Computed values

Formula	Space group	System	Theory	Specific surface energy [J m-2]
MoWGe₂Si₂	Amm2	(010)-oriented surface, t_film = 4.6 Å	PBE	1.81